Computed values

* SrNi<sub>2</sub>Al<sub>9</sub> (P6/mmm, No. 191), r2SCAN-relaxed structure: GGA-PBEsol (ρ₀λ)_a, constant mean free path 20.4 ×10⁻¹⁶ Ω m², ρ₀λ product along c (constant mean free path approximation) 15.2 ×10⁻¹⁶ Ω m², ρ·λ (constant-MFP model, with ρ taken as 3/Tr σ) 18.3 ×10⁻¹⁶ Ω m²
* gas-phase dissociative electron attachment e⁻ + Mo(CO)2(PMe3) → Mo(CO)(PMe3)⁻ + CO: r2SCAN-D4//ωB97X-D3(BJ) (remark: not checked against measurements; a ground state's spin is unsure) thermodynamic threshold (T = 0 K) 2.21 eV
* the reaction Ti(C6H6)2(g) + 2/3 Si3H8(g) → TiSi2(s) + 2 C6H6(g) + 8/3 H2(g): RPBE//rev-vdW-DF2 (remark: this method missed its lab check, putting depositions too far uphill) reaction energy from total electronic energies -2.15 eV, thermodynamic driving force as ΔG of reaction at 200 °C, each gas at 1 bar -3.75 eV, thermodynamic driving force as ΔG of reaction at 300 °C, each gas at 1 bar -4.07 eV, thermodynamic driving force as ΔG of reaction at 400 °C, each gas at 1 bar -4.38 eV
* midpoint of the γ-line for 1/6[11-2] slip on (111) in a disordered fcc Cu<sub>0.917</sub>Ti<sub>0.083</sub> solid solution, segregation-free: r²SCAN (remark: this method probably overstates the magnetism; rough) increase in separation across the fault, along the fault normal 0.05 Å
* NiSi (amorphous), structure obtained by quenching the liquid: r2SCAN on PBEsol geometries (remark: a learned potential made the glass) approximate fractional Ni character of the projected DOS at ε<sub>F</sub> 82 %, approximate fractional Si character of the projected DOS at ε<sub>F</sub> 18 %
* m-phase Hf<sub>0.5</sub>Zr<sub>0.5</sub>O<sub>2</sub> (P21/c) containing gallium at 6.25% and tantalum at 6.25% of all cations, stress-free, Hf<sub>14</sub>Zr<sub>14</sub>Ga<sub>2</sub>Ta<sub>2</sub>O<sub>64</sub> SQS supercell, one configuration: r²SCAN (remark: not checked against measurements) theoretical E<sub>gap</sub> (counting any defect levels) 4.06 eV
* HfO<sub>2</sub> (Pca2<sub>1</sub>, No. 29), interstitial Ta: DD-RSH-CAM (remark: a lower state may be missing; a further charge may be stable; this method missed its lab check) highest stable charge state 5 e, minimum stable charge state -1 e
* Si(110):H, reaction SiCl4(g) + H* → SiCl3* + HCl(g) (exchange with a surface group; the two bonds swap partners) at a surface Si atom, 1.25 nm² surface cell: HSE06-D3(BJ)//r2SCAN+rVV10 (remark: not checked against measurements) activation energy from the adsorbed state 2.72 eV, apparent barrier referenced to separated reactants 2.31 eV, reverse barrier from the adsorbed products 2.07 eV, overall barrier height, largest energy difference between any state and a later, higher one, counting desorption 2.72 eV
* bixbyite In2O3 (Ia-3), Fe on In's site, charge +1, spin 2, on the In site with 6 O at a mean 2.19 Å, about C2 symmetry, nucleus: In with 6 O at 2.12 to 2.29 Å, 3.33 Å from the atom with the most spin, mean of 2 alike: r2SCAN on HSE06 geometries (remark: the isotropic part lacks core polarization) isotropic hyperfine coupling constant a<sub>iso</sub> for ¹¹⁵In 13.4 MHz, axial hyperfine parameter b for indium-115 (with A∥ = a + 2b) 1.20 MHz
* gas-phase dissociation SnF4(NMe3) → SnF3(NMe3) + F: ωB97M-V//ωB97X-D3(BJ) (remark: not checked against measurements) bond dissociation energy D_0 4.79 eV
* scission of surface-bound Al(CH<sub>2</sub>CHCH<sub>2</sub>)(CH<sub>3</sub>) into surface-bound Al(CH<sub>3</sub>) and CH<sub>2</sub>CHCH<sub>2</sub> on the Al/Rh termination of RhAl(110): r2SCAN+rVV10//rev-vdW-DF2 (remark: the same calculation in rev-vdW-DF2 missed its lab check) E<sub>a</sub> from the adsorbed reactant 0.09 eV
* wurtzite-type AlN with scandium substituted on 27.1% of the cation sites, (0001) epitaxial film, +1% biaxial strain, alloy modeled by one Al<sub>35</sub>Sc<sub>13</sub>N<sub>48</sub> SQS: GGA-PBEsol (remark: not checked against measurements) stiffened longitudinal acoustic velocity along c 8.70 km s⁻¹
* amorphous 4:2:3 indium-gallium-zinc oxide, O atom (bonded to 3 In at 2.08 to 2.09 Å), defect-free, melt-quenched sample 5: LAK on r2SCAN geometries (remark: such values missed their lab check; a learned potential made the glass) NQCC C_Q for ¹⁷O 4.59 MHz
* Al (Fm-3m, No. 225), cleavage along the (100) plane, cleaved between atomic layers spaced 1.99 Å apart: r²SCAN (remark: not checked against measurements) relaxed cleavage energy (sum over both faces, 1×1 cell) 2.17 J/m2, unrelaxed work of separation (both surfaces combined) 2.18 J/m2, maximum traction under rigid separation 16.0 GPa, displacement jump at peak traction 0.6 Å, unrelaxed cleavage energy per broken bond 0.27 eV
* gaseous Hf(SH)2, name: bis(sulfanyl)hafnium: B2GP-PLYP-D3(BJ)//ωB97X-D3(BJ) (remark: not checked against measurements) vertical IE 7.49 eV, adiabatic ionisation energy 7.05 eV, electron affinity (vertical) 1.08 eV, adiabatic electron affinity E<sub>ea</sub> 1.18 eV, anion vertical electron detachment energy (VEDE) 1.26 eV
* wurtzite ZnO (P63mc), S on O's site next to a vacancy of Zn, charge 0: r²SCAN Q_O (Bader, single atom at r = 2.0 Å from the defect centre) -1.12 e, Zn Bader charge (mean of 2 atoms, 2.4 Å from defect centre) 1.16 e, O Bader charge (mean of 2 atoms, 2.8 Å from defect centre) -1.24 e, Q_Zn (Bader, single atom at r = 3.0 Å from the defect centre) 1.22 e, Q_Zn (Bader, single atom at r = 3.1 Å from the defect centre) 1.27 e, Zn Bader charge (mean of 2 atoms, 3.4 Å from defect centre) 1.28 e
* polar orthorhombic (Pca2_1) ZrO<sub>2</sub>, Ge on 6.25% of cation sites, dopants filling adjacent cation planes in turn, planes normal to the polar phase's c axis, mechanically free, Zr<sub>30</sub>Ge<sub>2</sub>O<sub>64</sub> cell, monodomain, long axis as 1, polarization as 3, sign of P taken from the fluorite reference: GGA-PBEsol (remark: not checked against measurements; uncertain, as one strain is very soft) d33 piezoelectric coefficient -1.8 pm/V, d31 piezoelectric coefficient -4.6 pm/V, d32 piezoelectric coefficient -4.0 pm/V, d15 piezoelectric coefficient -8.8 pm/V, d24 piezoelectric coefficient 14.0 pm/V
* indium zinc oxide (amorphous, 5 In per 1 Zn), O atom (bonded to 4 In; 3.19 Å from the defect) at an O vacancy holding one H (charge -1; as H on metal; the missing O was bonded to 3 In; nearest metals In at 1.9 Å, In at 2.0 Å, In at 2.4 Å, In at 2.7 Å and Zn at 4.0 Å): r²SCAN (remark: such values missed their lab check; a learned potential made the glass; the structure isn't a minimum in HSE06; it may ionize in a larger cell; metals trap two of the electrons, and in HSE06 such forms are almost never as stable as charge +1; the sign means little, as η is near 1) NQCC C_Q for ¹⁷O -2.19 MHz, EFG asymmetry parameter η 0.96
* amorphous 10:1:1 indium-gallium-zinc oxide, O atom (bonded to 4 In at 2.12 to 2.30 Å) (the higher in coupling of 2 such), defect-free, melt-quenched sample 4: LAK on r2SCAN geometries (remark: such values missed their lab check; a learned potential made the glass; the sign means little, as η is near 1) NQCC C_Q for ¹⁷O 2.33 MHz
* a-SiO<sub>2</sub> slab with 4.1 surface OH per nm², reaction O-H* + Hf(MeCp)2Me(OMe) → O-Hf(MeCp)2(OMe)* + CH4 (Hf(MeCp)2Me(OMe) = methoxo(methyl)bis(methylcyclopentadienyl)hafnium), 1.45 nm² slab cell, gas phase at 10 Pa: transition-state theory on rev-vdW-DF2//r2SCAN+rVV10 (remark: this method missed its lab check on sticking probabilities; a lower path may exist; one patch of a glass that a learned potential made; the reference surface relaxed to a lower form; the slab has a lower form; with estimated vibrations) Arrhenius E<sub>a</sub> of the reaction from the adsorbed state at 250 °C 0.66 eV, log10 of the forward rate constant from the adsorbed state (s⁻¹) at 250 °C 6.0, log10 k<sub>r</sub> (reverse reaction, k<sub>r</sub> in s⁻¹) at 250 °C -4.9, log10 γ (γ = reaction probability per collision) at 250 °C -0.9
* B at the Σ11 (113)[1-10] symmetric tilt grain boundary in bcc Mo, 1.01 solute atoms per nm²: r²SCAN (remark: this method missed its lab check) ΔE<sub>seg</sub> of the lowest-energy segregation site vs. the most stable bulk Mo site (negative = favourable) -3.75 eV
* alpha-Al2O3 (R-3c), interstitial Li, charge +1, no free-carrier scattering, 1e20 defects/cm³, averaged over directions: PBEsol (partly with r2SCAN force constants) + T-matrix and Boltzmann transport (remark: the same calculation in r2SCAN missed its lab check on dopants that give free carriers; the defect's scattering is probably a little low) lattice thermal conductivity suppression (1 − κ<sub>L</sub>/κ<sub>L</sub>,0) at 300 K 7.9 %, increase in thermal resistivity at 300 K 2.3 m K/kW
* DB_Si (Ge2Si back-bond configuration) near the Si<sub>0.75</sub>Ge<sub>0.25</sub>(001)/SiO<sub>2</sub>/HfO<sub>2</sub> interface (Si<sub>0.75</sub>Ge<sub>0.25</sub> at the in-plane lattice constant of Si), 0.6 Å into the Si0.75Ge0.25 from interface 4, the lower (001) face of Si0.75Ge0.25 against SiO2, total charge -1, reaction: Si-H → H in one of that atom's back bonds: r²SCAN (remark: one path at one site in one model; the bonds that change differ from those named; the same calculation in HSE06 missed its lab check) energy of the final state relative to the neutral passivated site alone and an electron at the conduction edge of Si0.75Ge0.25 1.69 eV
* IrSi (Pnma, No. 62), migration of a lattice Si atom into a neighboring V_Si site, d = 3.27 Å, Δ(x, y, z) = (0, -1, 0) in fractional coordinates: LAK + a wind-force scattering model (remark: the same calculation in r2SCAN missed its lab check; the crystal distorts easily, so it may depend on the cell; may depend on the cell's size; its sign is often wrong in transition metals; the jump passes through an intermediate minimum) wind effective valence times resistivity, K, with the current parallel to the atomic jump (negative sign for a wind force along the electron flow) 487 μΩ cm
* the reaction Me-amd* + O* → CH3NC(CH3)NCH2* + OH* on Ru(10-11), Me-amd: N,N'-dimethylacetamidinate: optB88-vdW//rev-vdW-DF2 (remark: the same calculation in rev-vdW-DF2 missed its lab check) E<sub>act</sub> vs. separately adsorbed reactants 1.57 eV
* Br in place of one Si atom in the top plane of the Si-terminated NiSi2(111) surface, Br relaxes off the site: RPBE on rescaled rev-vdW-DF2 geometries (remark: the same calculation in rev-vdW-DF2 missed its lab check on pure metals; metastable, as the impurity lies lower away from the site) substitutional formation energy E<sub>f</sub> (μ_Br from gaseous HBr minus 1/2 H<sub>2</sub>, μ_Si from bulk solid Si) 0.29 eV, segregation energy relative to the equivalent site 4.6 Å below the surface (negative if this site is favored) -3.43 eV
* (111) face of bare platinum, ordered monolayer of the thiol C11H24S (R-SH → RS* + ½ H2, R = undecyl), molecules packed at 3.75 per nm², 1 to a cell: optB88-vdW on rev-vdW-DF2 geometries (remark: not checked against measurements; noisy by about 0.05 eV) work function of the unfunctionalized surface 5.98 eV
* amorphous InGaZnO4 (cooled at 3 K/ps), O atom (bonded to 2 Ga and 2 Zn; 3.50 Å from the defect) at interstitial H (charge -1; as H on metal; nearest metals Zn at 1.6 Å, Zn at 1.8 Å, Ga at 3.0 Å, Zn at 3.4 Å and Zn at 3.4 Å): HSE06 on r2SCAN geometries (remark: such values missed their lab check; a learned potential made the glass; usually not the lowest form at this charge; includes a lasting rearrangement of the glass; the sign means little, as η is near 1) NQCC C_Q for ¹⁷O 3.28 MHz
* AlHF<sub>2</sub> adsorbed on the W(110) surface: optB88-vdW//rev-vdW-DF2 (remark: the same calculation in rev-vdW-DF2 missed its lab check) E<sub>ad</sub> (negative = bound) -2.44 eV, ΔE<sub>f</sub> (vs. Al(s), HF(g), H<sub>2</sub>(g)) -4.94 eV
* amorphous 2:1:2 indium-gallium-zinc oxide, Zn atom (bonded to 4 O at 1.93 to 2.05 Å), defect-free, melt-quenched sample 1: r2SCAN with semicore states (remark: such values missed their lab check; a learned potential made the glass) ⁶⁷Zn quadrupole coupling constant (C_Q) -20.9 MHz
* Ir (Fm-3m, No. 225), open [11-2] step on the (111) surface, non-reconstructed (465) vicinal slab, 1 ML step height, 13.6 Å terrace width: LDA on rescaled PBEsol geometries (remark: such dipoles came out smaller than the few measured ones) step dipole per period along the edge (positive values lower the work function) 0.361 D
* AsH<sub>3</sub> adsorbed on the bare (111) facet of Cu, associative (non-dissociative) adsorption at 1.14 nm⁻²: r2SCAN+rVV10 shortest As(adsorbate)-Cu(surface) bond length 2.36 Å, largest Δd(As-H) on adsorption -0.007 Å